Crystal  Symmetry  System  Theory  Lowest optical phonon at the zone centre (negative if imaginary) [cm⁻¹]
LiRhS2  P-3m1  -  r²SCAN+D3(BJ)-ATM  191.4
ScGa2Al2N5  R3m  +1% biaxial strain in the (0001) plane  DFT (r2SCAN)  69.88